{"compound": "AsB₃P₂", "space_group": "I-4m2", "system": "-1% uniaxial strain along [100]", "method": "r²SCAN", "hole effective mass m_h* harmonically averaged over directions [m₀]": 0.250, "E_strained − E_unstrained [meV per atom]": 1.521, "uniaxial stress (tension positive) [GPa]": -3.857}
{"compound": "bismuth trisulfide", "system": "2D form, -1% biaxial strain in its plane", "method": "PBEsol+D3(BJ)", "remark": "doubtful", "hole effective mass m_h* harmonically averaged over directions [m₀]": 0.436}
{"compound": "Sc2GaAlSe6", "space_group": "R3", "method": "LDA", "hole effective mass m_h* harmonically averaged over directions [m₀]": 0.322}
{"compound": "B₄NP₃", "space_group": "Pmm2", "method": "PBE+D3", "hole effective mass m_h* harmonically averaged over directions [m₀]": 0.299}
{"compound": "ordered ZnS₀.₅Te₀.₅", "space_group": "R3m", "method": "PBEsol", "remark": "doubtful: the gap is so narrow that the bands may be inverted", "hole effective mass m_h* harmonically averaged over directions [m₀]": 0.187}
{"compound": "BeGeP₄SnZn", "space_group": "I-4", "system": "+2.25% shear strain between [001] and [110]", "method": "PBEsol", "hole effective mass m_h* harmonically averaged over directions [m₀]": 0.225, "E_strained − E_unstrained [meV per atom]": 1.980, "shear stress [GPa]": 1.441}
{"compound": "cubic potassium hexabromotellurate", "method": "r²SCAN+rVV10", "hole effective mass m_h* harmonically averaged over directions [m₀]": 1.664}
{"compound": "anatase titania", "system": "-2% biaxial strain in the (100) plane", "method": "PBEsol", "hole effective mass m_h* harmonically averaged over directions [m₀]": 1.395, "E_strained − E_unstrained [meV per atom]": 9.298, "average in-plane stress (tensile positive) [GPa]": -6.803, "experiment": "unstrained TiO2 (anatase, I41/amd): hole mass 0.8 m_e"}
{"compound": "AlC₂CuO₆", "space_group": "R-3", "method": "PBEsol", "remark": "doubtful", "hole effective mass m_h* harmonically averaged over directions [m₀]": 5.438}
{"compound": "c-boron arsenide", "method": "PBE", "hole effective mass m_h* harmonically averaged over directions [m₀]": 0.232}
{"compound": "ordered BaTi₀.₅Zr₀.₅O₃", "space_group": "P4/mmm", "method": "PBEsol", "remark": "doubtful", "hole effective mass m_h* harmonically averaged over directions [m₀]": 1.223}
{"compound": "hexagonal diamond silicon", "method": "PBEsol", "hole effective mass m_h* harmonically averaged over directions [m₀]": 0.263, "experiment": "Si (Fd-3m): hole mass 0.49 m_e (300 K)"}
{"compound": "Li5AgO2S", "space_group": "P4/mmm", "method": "PBEsol", "hole effective mass m_h* harmonically averaged over directions [m₀]": 1.121, "Voigt–Reuss–Hill shear modulus [GPa]": 24.58, "E_VRH [GPa]": 64.49, "elastic stiffness c11 [GPa]": 105.0, "elastic stiffness c12 [GPa]": 12.42}
{"compound": "ordered In₀.₈₇₅Al₀.₁₂₅P₀.₈₇₅As₀.₁₂₅", "space_group": "Pm", "system": "+1.5% biaxial strain in the (001) plane", "method": "r²SCAN", "hole effective mass m_h* harmonically averaged over directions [m₀]": 0.185, "E_strained − E_unstrained [meV per atom]": 5.074, "average in-plane stress (tensile positive) [GPa]": 2.118}
{"compound": "Mn2HfSnO6", "space_group": "R3", "method": "LDA+U", "remark": "doubtful", "hole effective mass m_h* harmonically averaged over directions [m₀]": 2.125}
{"compound": "silver tantalate", "space_group": "R-3c", "method": "r²SCAN", "hole effective mass m_h* harmonically averaged over directions [m₀]": 1.958, "Voigt–Reuss–Hill shear modulus [GPa]": 79.75, "E_VRH [GPa]": 210.5, "ν_VRH": 0.320, "longitudinal sound velocity v_l (polycrystalline) [km/s]": 5.707, "polycrystalline transverse sound velocity [km/s]": 2.938}
{"compound": "Mg₂O₃Zn", "space_group": "P-3m1", "system": "+1.6% uniaxial strain along [1-100], other dimensions held", "method": "PBE", "hole effective mass m_h* harmonically averaged over directions [m₀]": 1.146, "E_strained − E_unstrained [meV per atom]": 2.093, "uniaxial stress (tension positive) [GPa]": 4.586}
{"compound": "CaO₂STi", "space_group": "P3m1", "method": "PBE", "hole effective mass m_h* harmonically averaged over directions [m₀]": 0.802, "Voigt–Reuss–Hill shear modulus [GPa]": 43.48, "E_VRH [GPa]": 115.5, "elastic stiffness c11 [GPa]": 155.6, "elastic stiffness c12 [GPa]": 103.0}
{"compound": "Mg2Zn2STe3", "space_group": "Pm", "system": "+1.6% biaxial strain in the (001) plane, other dimensions held", "method": "PBEsol", "hole effective mass m_h* harmonically averaged over directions [m₀]": 0.288, "E_strained − E_unstrained [meV per atom]": 4.030, "average in-plane stress (tensile positive) [GPa]": 1.478}
{"compound": "Al₅N₆Y", "space_group": "P3m1", "system": "+3% biaxial strain in the (11-20) plane", "method": "LDA", "hole effective mass m_h* harmonically averaged over directions [m₀]": 1.024}
{"compound": "Br₄NaSb", "system": "2D form, on the lattice of AgSbBr4", "method": "PW91", "remark": "doubtful", "hole effective mass m_h* harmonically averaged over directions [m₀]": 2.032}
{"compound": "ordered In₀.₂₅Ga₀.₇₅Se", "space_group": "P3m1", "system": "-1% biaxial strain in the (0001) plane", "method": "PBE+D3(BJ)", "hole effective mass m_h* harmonically averaged over directions [m₀]": 0.214, "E_strained − E_unstrained [meV per atom]": 1.760, "average in-plane stress (tensile positive) [GPa]": -1.044}
{"compound": "lead titanium oxide", "space_group": "Amm2", "system": "on the lattice of BaTiO3", "method": "GLLB-SC", "hole effective mass m_h* harmonically averaged over directions [m₀]": 0.616}
{"compound": "ordered Ba₀.₅Sr₀.₅Hf₀.₅Zr₀.₅O₃", "space_group": "P2/m", "system": "at 8 GPa", "method": "LDA", "hole effective mass m_h* harmonically averaged over directions [m₀]": 1.191}